Compound & Case & Functional & Remark & Result \\
\hline
a-InGaZnO4 cooled at a rate of 270 × 10¹² K/s & O atom (bonded to 2 In and 1 Zn; 2.77 Å from the defect) at an O vacancy holding one H (charge +1; as H on metal; the missing O was bonded to 2 In and 1 Ga; nearest metals Ga at 1.9 Å, In at 2.3 Å, In at 2.6 Å, Zn at 2.8 Å and In at 3.1 Å) & r²SCAN & not checked against measurements; a learned potential made the glass; without the cell's charged background, about 0.2 eV higher per unit of positive charge; with the core hole its sign may differ & O 1s XPS binding energy shift (initial-state approximation) referenced to the mean of all O sites in the defect-free film 0.32 eV; initial-state contribution to the O 1s binding energy shift, referenced to the same atom with no defect present 0.34 eV \\
a 3-layer stack of InSe in AbbA BccB CaaC stacking & sites lettered from the bottom, anions in capitals, in an applied vertical field D/ε0, positive upward, atoms held fixed, steps are vacuum above minus below, without the applied field's own drop & HSE06 on r²SCAN+rVV10 geometries & not checked against measurements & electrostatic potential step at D/ε0 = -2 V/nm -4288.8 mV; electrostatic potential step at D/ε0 = 0 V/nm 1.4 mV; electrostatic potential step at D/ε0 = 2 V/nm 4291.5 mV \\